Computed values

[r²SCAN] tetragonal AgCuAl2Se4 (I-42m): κL along the highest-κ direction at 300 K (r2SCAN, BTE) = 2.67 W m⁻¹ K⁻¹, lattice thermal conductivity enhancement on isotopic purification at 300 K (r2SCAN) = 0.75 %
[evGW0] rhombohedral SrAl2As2O7 (R32): calculated band gap = 7.48 eV